When MoN [P63/mmc, No. 194] is calculated with DFT-PBE, the DOS within ~0.2 eV of E_F is 0.394 states/eV per atom.
We ran DFT (LDA) on Ru3NbTaTi [Amm2, No. 38] (-3.6% equibiaxial strain in (010)) and found that its DOS within ~0.2 eV of E_F is 0.855 states/eV per atom.
When TiHfN [Cmmm, No. 65] (-3% equibiaxial strain in (100)) is calculated with DFT-PBE, the DOS within ~0.2 eV of E_F is 0.440 states/eV per atom, the E_strained − E_unstrained is 40.51 meV per atom and the mean in-plane stress σ_∥ (positive = tensile) is -16.33 GPa.
We ran WC on V2ScYO6 [P-3m1, No. 164] (ferromagnetic) and found that its DOS within ~0.2 eV of E_F is 0.320 states/eV per atom, its DOS spin polarization near E_F is 49.22 % and its largest single-site spin moment (m_max) is 1.306 μ_B.
We ran DFT-PBE on Pt4ZrBa [F-43m, No. 216] (remark: doubtful) and found that its DOS within ~0.2 eV of E_F is 0.421 states/eV per atom.
We ran PBE+D3(BJ) on TaBiSe4 [Cm, No. 8] ((100) plane strained biaxially by +2%, remaining dimensions unchanged) and found that its DOS within ~0.2 eV of E_F is 0.338 states/eV per atom, its E_strained − E_unstrained is 7.251 meV per atom and its mean in-plane stress σ_∥ (positive = tensile) is 2.353 GPa.
We ran DFT-PBEsol on MoWO5 [I4mm] and found that its DOS within ~0.2 eV of E_F is 0.395 states/eV per atom.
When MoC [P63/mmc] is calculated with rev-vdW-DF2, the DOS within ~0.2 eV of E_F is 0.378 states/eV per atom and the avg. Fermi velocity v_F is 3.804 10⁵ m/s.
When CoFe3B4 [Pm, No. 6] (uniaxial strain ∥ [001]: -1%) is calculated with DFT-PBEsol, the DOS within ~0.2 eV of E_F is 0.741 states/eV per atom, the DOS spin polarization near E_F is -76.29 %, the largest single-site spin moment (m_max) is 1.155 μ_B, the E_strained − E_unstrained is 0.634 meV per atom and the uniaxial stress (tension positive) is -2.297 GPa.
We ran DFT (LDA) on Al3GaSb4 [Pmm2, No. 25] and found that its DOS within ~0.2 eV of E_F is 0.545 states/eV per atom.
We ran DFT (LDA) on SrCdO2 [P4/mmm] (on the lattice of SrFeO2) and found that its DOS within ~0.2 eV of E_F is 0.162 states/eV per atom and its avg. Fermi velocity v_F is 7.433 10⁵ m/s.
When TiTa2HfSi4 [R3m, No. 160] is calculated with DFT (r2SCAN), the DOS within ~0.2 eV of E_F is 0.518 states/eV per atom.